Calculated properties

| crystal | symmetry | case | functional | result |
|---|---|---|---|---|
| Rb2HgF4 | I4/mmm | (001) surface | r2SCAN+rVV10 | ionisation energy IE at the slab's level of DFT 5.63 eV; electron affinity calculated with the slab's functional 3.28 eV |
| InSbO4 | P2/c | (010) slab | r2SCAN+rVV10 | ionization potential (semilocal DFT) 7.69 eV; semilocal EA 6.08 eV |
| Au2Be | I4/mcm | (101) slab | PBE | work function 4.89 eV |
| U2NiC2 | I4/mmm | - | r²SCAN | theoretical E_g 0.00 eV |
| AcCo2Ge2 | I4/mmm | (001) surface | RPBE | energy of carbon adsorption with the revised Perdew–Burke–Ernzerhof (RPBE) functional 2.28 eV |
| Bi incorporated in Si(001) at ε = −2% under Sb exposure with Δμ(Sb) = −0.35 eV | - | - | LDA | E_surf 0.843 J/m2; potential for clearing -0.862 eV; distance in μ from phase coexistence 0.51 eV |
| TbBS3 | Pna21 | - | r²SCAN | mass density 4.58 g cm⁻³; ΔE vs. competing phases 11 meV per atom |
| Sc2Pt2Hg | Pmmn | - | r2SCAN+rVV10 | net spin moment 0.00 μ_B/atom |